Calculated properties

CNH adsorbed on the W (110) facet was studied in rev-vdW-DF2, where its shortest adsorbate-to-substrate C–W bond distance equals 2.01 Å, its shortest adsorbate-to-substrate N–W bond distance equals 2.20 Å, its C–N bond distance in the adsorbate equals 1.40 Å and its N–H bond distance in the adsorbate equals 1.03 Å.